Simulation summary

formula & symmetry & case & method & result \\
\hline
PdNi(100) & No. 12 & 4.3 Å thick film & PBE & calculated E_gap 0.00 eV \\
Ge5SiP6 & Cm & sheet, 2 layers & PBE0@PBE & ionization energy 5.50 eV \\